Calculated properties

| Formula | Space group | System | Method | Result |
|---|---|---|---|---|
| Li10Ca2Te3Se4 | P-3m1 | - | DFT-HSE06 | theoretical energy band gap 2.61 eV |
| hexagonal Lu3CuGeS7 | P6_3, hexagonal | (10-10) slab | DFT-r2SCAN | ionization energy 5.86 eV |
| monoclinic W2Ni7Pd | C2/m, monoclinic | - | DFT-r2SCAN | mass per unit volume 12.41 g/cm^3; formation energy with respect to competing phases 39 meV/atom; cohesive energy Ec 5.29 eV atom⁻¹; DOS at the Fermi level 0.85 per eV per atom |
| tetragonal Ru2NbGe | I4/mmm, tetragonal | (101) slab | DFT-r2SCAN | E_vac − EF 4.76 eV |
| cubic La3ScO | Pm-3m, cubic | - | r2SCAN+rVV10 | bulk modulus K 60 GPa |
| Cs2Rb3Na2Ag8V5O20 | I222 | - | r2SCAN+rVV10, without spin-orbit coupling, averaged at 300 K, over all directions | direction-averaged hole mass 2.19 m₀ |
| InGeF7 | P-1 | - | DFT-r2SCAN | bulk modulus K 54 GPa |
| triclinic Ag32O16N16SeS7 | P1, triclinic | - | r2SCANh | theoretical band gap with SOC 1.67 eV; mass per unit volume 6.44 g/cm^3; formation energy with respect to competing phases 441 meV/atom |